Task: estimate the optB88-vdW//rev-vdW-DF2 result for CH3CH(CH3)OH adsorbed on Ru(0001) precovered with 1.9 (EtCp) per nm² (1.59 nm² cell) (remark: the same calculation in rev-vdW-DF2 missed its lab check on clean surfaces; the clean surface's cell may differ in width).
Answer: change in E_ads with respect to the pristine surface (positive = less strongly bound) 0.04 eV

Q: What does r2SCAN+rVV10//rev-vdW-DF2 give for CHOH adsorbed on Mo(110) precovered with 10.7 F per nm² (1.12 nm² cell) (remark: the same calculation in rev-vdW-DF2 missed its lab check on clean surfaces; the layer rearranges into a higher form than its reference, and a lower one may exist; an adsorbed state may be short-lived; the layer has a lower arrangement that the search missed)?
A: The change in E_ads with respect to the pristine surface (positive = less strongly bound) is 0.14 eV.